[PET-MAD-S 1.6 (machine-learned potential)] IrPdCuGa in F-43m, +1% biaxial strain in the (001) plane: energy relative to the unstrained cell = 1.400 meV/atom, mean in-plane stress, positive in tension = 1.767 GPa
[Stillinger-Weber (force field)] CdZn2STe2 in No. 119, under uniaxial strain of -1.5% in the [001] direction: energy relative to the unstrained cell = 0.899 meV/atom, uniaxial stress, positive in tension = -0.704 GPa
[rVV10] 1T-SnSe2 in P-3m1, +1.12% shear strain between [11-20] and [0001] (remark: doubtful: it relaxed to a cell whose proportions differ from the given one's by over 8%): energy relative to the unstrained cell = 0.093 meV/atom, shear stress = 0.100 GPa
[r2SCAN] In5As2Sb3 in No. 160, +1.5% biaxial strain in (11-20), no Poisson relaxation: energy relative to the unstrained cell = 4.938 meV/atom, mean in-plane stress, positive in tension = 1.589 GPa
[r2SCAN] In4NP3 in No. 160, +3% (0001) biaxial strain: energy relative to the unstrained cell = 18.23 meV/atom, mean in-plane stress, positive in tension = 4.058 GPa
[PBEsol] InGa3N4 in Amm2, -1% biaxial strain in the (001) plane: energy relative to the unstrained cell = 1.942 meV/atom, mean in-plane stress, positive in tension = -2.230 GPa
[optB86b-vdW] TeSe2 in No. 12, under uniaxial strain of -1% in the [001] direction (remark: doubtful: it relaxed to a cell whose proportions differ from the given one's by over 8%): energy relative to the unstrained cell = 0.393 meV/atom, uniaxial stress, positive in tension = -0.482 GPa
[SevenNet-0+D3(BJ) (machine-learned potential)] In2Al3N5 in No. 160, +2% biaxial strain in (0001), no Poisson relaxation: energy relative to the unstrained cell = 12.57 meV/atom, mean in-plane stress, positive in tension = 7.712 GPa
[AM05] Ga5PAs3Sb in No. 160, under uniaxial strain of +0.75% in the [11-20] direction: energy relative to the unstrained cell = 0.371 meV/atom, uniaxial stress, positive in tension = 0.681 GPa
[MACE-MPA-0+D3(BJ) (machine-learned potential)] Hg2GeTe4 in No. 82, shear strain of +1.12% between the [001] and [100] directions: energy relative to the unstrained cell = 0.231 meV/atom, shear stress = 0.205 GPa
[optB88-vdW] rhombohedral BaBiO3, ε = +1.6% along [0001], all other strain components zero: energy relative to the unstrained cell = 2.180 meV/atom, uniaxial stress, positive in tension = 2.442 GPa
[r2SCAN] BaAgSeF in No. 129, ε = +3% along [100], all other strain components zero: energy relative to the unstrained cell = 5.886 meV/atom, uniaxial stress, positive in tension = 2.721 GPa
[PBEsol] half-Heusler HfPtGe, +2.4% (111) biaxial strain: energy relative to the unstrained cell = 18.14 meV/atom, mean in-plane stress, positive in tension = 6.536 GPa
[PET-OMAD-S (machine-learned potential)] rock salt MgO, ε = +1.6% along [110], all other strain components zero: energy relative to the unstrained cell = 2.524 meV/atom, uniaxial stress, positive in tension = 5.273 GPa
[PBEsol] CuInSiS4 in No. 82, +1% biaxial strain in (001), no Poisson relaxation: energy relative to the unstrained cell = 1.205 meV/atom, mean in-plane stress, positive in tension = 0.895 GPa
[GFN1-xTB (tight binding)] Sn2GeSi in No. 160, -1.5% (0001) biaxial strain: energy relative to the unstrained cell = 4.149 meV/atom, mean in-plane stress, positive in tension = -1.605 GPa
[PBEsol] InGaS2 in P21/m, +1.6% biaxial strain in the (010) plane: energy relative to the unstrained cell = 1.739 meV/atom, mean in-plane stress, positive in tension = 0.628 GPa
[MACE-MPA-0 (machine-learned potential)] TlSbTeO6 in No. 149, -2% (0001) biaxial strain: energy relative to the unstrained cell = 9.833 meV/atom, mean in-plane stress, positive in tension = -4.635 GPa
[TM] wurtzite GaN, +2% (10-10) biaxial strain: energy relative to the unstrained cell = 9.840 meV/atom, mean in-plane stress, positive in tension = 6.061 GPa
[PBEsol] Cs4TlI4Cl in I4, -1.6% uniaxial strain along [100]: energy relative to the unstrained cell = 0.666 meV/atom, uniaxial stress, positive in tension = -0.264 GPa
[r2SCAN] CdSb2 in No. 98, -0.75% (110) biaxial strain: energy relative to the unstrained cell = 0.914 meV/atom, mean in-plane stress, positive in tension = -0.618 GPa
[r2SCAN] PdP2 in No. 15, under uniaxial strain of -2.4% in the [001] direction: energy relative to the unstrained cell = 9.706 meV/atom, uniaxial stress, positive in tension = -7.631 GPa
[LDA] InAlP2 in I-42d, +3% biaxial strain in the (001) plane, other dimensions held: energy relative to the unstrained cell = 20.82 meV/atom, mean in-plane stress, positive in tension = 4.693 GPa
[MACE-MPA-0 (machine-learned potential)] MgZn2In2Se6 in P1, +1% biaxial strain in the (100) plane: energy relative to the unstrained cell = 1.040 meV/atom, mean in-plane stress, positive in tension = 0.598 GPa
[LDA] MgBiO3 in No. 148, +2% (10-10) biaxial strain: energy relative to the unstrained cell = 7.247 meV/atom, mean in-plane stress, positive in tension = 4.270 GPa
[PBEsol] wurtzite BP in P63mc, +2% uniaxial strain along [11-20]: energy relative to the unstrained cell = 5.489 meV/atom, uniaxial stress, positive in tension = 7.625 GPa
[optB86b-vdW] GeBi4Te7 in No. 164, under uniaxial strain of -0.8% in the [11-20] direction: energy relative to the unstrained cell = 0.339 meV/atom, uniaxial stress, positive in tension = -0.405 GPa
[PBEsol] Sn4STe3 in No. 166, under uniaxial strain of +1% in the [11-20] direction: energy relative to the unstrained cell = 0.488 meV/atom, uniaxial stress, positive in tension = 0.540 GPa
[PET-OMAD-S (machine-learned potential)] Zn4S3Te in R3m, -4.5% uniaxial strain along [0001], other dimensions held: energy relative to the unstrained cell = 17.72 meV/atom, uniaxial stress, positive in tension = -6.105 GPa
[LDA] SnSb2Te4 in No. 166, +1.2% (0001) biaxial strain: energy relative to the unstrained cell = 2.106 meV/atom, mean in-plane stress, positive in tension = 0.880 GPa
[MACE-MPA-0 (machine-learned potential)] Mn4Al3Si in No. 123, +1.5% (001) biaxial strain: energy relative to the unstrained cell = 1.110 meV/atom, mean in-plane stress, positive in tension = 0.766 GPa
[optB88-vdW] MgPb2I6 in No. 12, ε = +3% along [010], all other strain components zero: energy relative to the unstrained cell = 3.534 meV/atom, uniaxial stress, positive in tension = 0.878 GPa